## Na2SrSeS (space group P-3m1), 4 + 4 superlattice
r2SCAN results
m<sub>e</sub>*: 0.28 m₀

## In<sub>2</sub>H<sub>2</sub>SeS (space group No. 2), periodic 2/2 multilayer
HSE06+D3 results
m<sub>e</sub>*: 0.29 m₀

## delafossite cuprous aluminate (space group No. 166)
r2SCAN results
m<sub>e</sub>*: 0.72 m₀

## Ba<sub>2</sub>MoWO<sub>8</sub> (space group No. 82), periodic 1/1 multilayer
rSCAN results
remark: doubtful: the result may have an error that comes from the set-up or the analysis
m<sub>e</sub>*: 2.28 m₀

## yttrium sulfide fluoride (YSF) (space group No. 12)
r2SCAN results
m<sub>e</sub>*: 0.82 m₀

## LaLuV<sub>2</sub>O<sub>8</sub> (space group No. 119), periodic 1/1 multilayer
PBEsol results
m<sub>e</sub>*: 1.16 m₀

## BaSr2TeSeS (space group P1), 2 + 2 superlattice
PBEsol results
remark: doubtful
m<sub>e</sub>*: 0.39 m₀

## LaScAl<sub>2</sub>O<sub>6</sub> (space group No. 123), periodic 1/1 multilayer
PBEsol results
m<sub>e</sub>*: 0.74 m₀

## ordered SnSe<sub>0.5</sub>S<sub>0.5</sub> (space group No. 2), periodic 2/2 multilayer
rev-vdW-DF2 results
m<sub>e</sub>*: 0.22 m₀

## ordered Al<sub>0.5</sub>Ga<sub>0.5</sub>N (space group No. 156), periodic 3/3 multilayer
r2SCAN results
m<sub>e</sub>*: 0.27 m₀

## PZO (PbZrO<sub>3</sub>) (space group No. 38)
vdW-DF-C09 results
m<sub>e</sub>*: 0.35 m₀

## MgZnC (space group F-43m), 1 + 1 superlattice
PBEsol+D3 results
remark: doubtful
m<sub>e</sub>*: 0.09 m₀

## Rb2TeSeS4 (space group P1, triclinic)
mTASK results
m<sub>e</sub>*: 1.04 m₀

## B2AsP (space group P-4m2), 2 + 2 superlattice
LDA results
m<sub>e</sub>*: 0.33 m₀

## zinc-blende ZnSe (space group No. 216)
HSE06 results
m<sub>e</sub>*: 0.13 m₀
observed: electron mass 0.17 m_e (cubic)

## orthorhombic potassium niobium oxide
PBEsol results
m<sub>e</sub>*: 0.47 m₀